Q: What does PBEsol give for a neutral missing Sr atom in tetragonal SrLa2Ag (P4mm, #99) (cell size N_atoms = 32)?
A: The density of states within about 0.4 eV of the Fermi level is 1.173 states/eV per atom.